Simulation summary

formula & symmetry & case & method & result & measured \\
\hline
metanatrolite (Na2Al2Si3O10) & C2, #5 & - & r²SCAN & density 2.69 g/cm³; energy above competing phases 45 meV/atom; cohesive energy 5.99 eV/atom & - \\
La16MgNi7Ir8O48 & P-1 & - & r2SCAN+U & density 8.28 g/cm³; energy above competing phases 1 meV/atom & - \\
CoGe2 (cobalt digermanide) & Cmce, #64 & - & r²SCAN & density 8.00 g/cm³; energy above competing phases 60 meV/atom; cohesive energy 4.17 eV/atom; states at Fermi level 0.33 per eV per atom & CoGe2 (face-centered orthorhombic): density 7.5 g/cm³ \\
Sc4TiN5 & R-3m, #166 & - & r2SCAN+rVV10 & density 4.55 g/cm³; energy above competing phases 5 meV/atom; cohesive energy 6.79 eV/atom; states at Fermi level 0.15 per eV per atom & - \\
Y2Pt3In5 & Cmc21, #36 & - & r²SCAN & density 10.31 g/cm³; energy above competing phases 17 meV/atom; cohesive energy 4.58 eV/atom; states at Fermi level 0.49 per eV per atom & - \\
Li2CdGeSe4 & Pmn21, #31 & - & r2SCAN+rVV10 & density 4.40 g/cm³; energy above competing phases -21 meV/atom; cohesive energy 3.30 eV/atom & Li2CdGeSe4 (orthorhombic): density 4.357 g/cm³ (X-ray density) \\
Ir3Al5 & C2/c & - & r²SCAN & density 10.13 g/cm³; energy above competing phases 126 meV/atom; cohesive energy 5.71 eV/atom; states at Fermi level 0.18 per eV per atom & - \\
Fe3CoGa & Cm, #8 & - & r²SCAN & density 8.23 g/cm³; energy above competing phases 57 meV/atom; cohesive energy 4.43 eV/atom; states at Fermi level 0.44 per eV per atom & - \\
Ni2TiO4 (nickel orthotitanate) & Cmmm, #65 & - & r²SCAN & density 5.27 g/cm³; energy above competing phases 95 meV/atom; cohesive energy 5.63 eV/atom & - \\
Ca3Pt2Si2 & Pbcm & - & r²SCAN & density 6.29 g/cm³; energy above competing phases -12 meV/atom; cohesive energy 4.84 eV/atom; states at Fermi level 0.35 per eV per atom & - \\
B2Te3 & Cc, #9 & nonmagnetic calculation & r2SCAN+rVV10 & density 6.04 g/cm³; cohesive energy 3.74 eV/atom & - \\
tetragonal lanthanum orthovanadate & - & nonmagnetic calculation & r²SCAN & density 4.62 g/cm³; cohesive energy 6.61 eV/atom & - \\
Mg15Hf48GeN16 & Fmm2 & - & r²SCAN & density 10.88 g/cm³; energy above competing phases 101 meV/atom; cohesive energy 5.91 eV/atom; states at Fermi level 0.54 per eV per atom & - \\
Sb(N3)3 (antimony(III) azide) & R-3, #148 & - & r2SCAN+rVV10 & density 2.94 g/cm³; energy above competing phases 607 meV/atom; cohesive energy 4.02 eV/atom & - \\
Sm2Co5Ga2 & R-3m, #166 & nonmagnetic calculation & r²SCAN & density 9.21 g/cm³; states at Fermi level 1.13 per eV per atom & - \\
pyrochlore gadolinium ruthenate & - & - & r2SCAN+U & density 7.76 g/cm³; energy above competing phases -49 meV/atom & - \\